[r2SCAN+rVV10] Ag substitutional at the W site of freestanding single-layer 2H-WS2 (remark: not checked against measurements): formation energy when neutral (from fcc Ag and bcc W) = 6.57 eV
[r2SCAN+rVV10] Sb substitutional at the Se site of freestanding single-layer 2H-WSe2 (remark: a lower bound, as the guest's own compounds aren't counted; not checked against measurements): formation energy when neutral (W-rich, with Sb from solid Sb) = 1.56 eV, formation energy when neutral (Se-rich, with Sb from solid Sb) = 2.37 eV
[DFT-HSE06] substitutional defect Ni_Se in an unsupported InSe sheet one monolayer thick (remark: the same atoms are lower as another defect; a hybrid suits the metal reservoir poorly; not checked against measurements): formation energy when neutral (from fcc Ni and solid Se) = 3.48 eV
[r2SCAN+rVV10] Se adatom defect in free-standing monolayer MoSe2 (2H phase) (remark: not checked against measurements): formation energy when neutral (from solid Se) = 1.31 eV, formation energy when neutral (Mo-rich) = 2.33 eV, formation energy when neutral (Se-rich) = 1.31 eV
[DFT-HSE06] Cr on Mo's site beside an adatom of H in free-standing monolayer 2H-MoS2 (remark: a hybrid suits the metal reservoir poorly; a lower bound, as the guest's own compounds aren't counted; not checked against measurements): formation energy when neutral (Mo-rich, with Cr from bcc Cr and H from H2 gas) = 2.32 eV, formation energy when neutral (S-rich, with Cr from bcc Cr and H from H2 gas) = -0.60 eV
[DFT-HSE06] titanium on the boron site in freestanding monolayer h-BN (remark: depends on the cell's size; a lower bound, as the guest's own compounds aren't counted; not checked against measurements): formation energy when neutral (B-rich, with Ti from hcp Ti) = 3.35 eV, formation energy when neutral (N-rich, with Ti from hcp Ti) = 0.68 eV
[rev-vdW-DF2] substitutional defect Sb_Ga in an unsupported GaTe sheet one monolayer thick (remark: not checked against measurements): formation energy when neutral (from solid Sb and solid Ga) = 1.69 eV
[r2SCAN+rVV10] interstitial Ni inside the layer in free-standing monolayer GaSe (remark: not checked against measurements): formation energy when neutral (from fcc Ni) = 0.91 eV